* Mg2HgZnTe2Se2 [Pmm2]: HSE (remark: doubtful: it includes the strain energy of another functional's geometry) energy of mixing from Mg2HgZnTe4 and Mg2HgZnSe4 in the Pmm2 structure 19.39 meV/atom